Computed values

compound, symmetry, theory, result
ReO3-type scandium(III) fluoride, -, r²SCAN, mean Bader basin volume V_Bader of Sc 8.2 Å^3; mean Bader basin volume V_Bader of F 16.8 Å^3
Cu2PS5, #1, r2SCAN+rVV10, mean Bader basin volume V_Bader of Cu 13.7 Å^3; mean Bader basin volume V_Bader of P 10.4 Å^3; mean Bader basin volume V_Bader of S 24.6 Å^3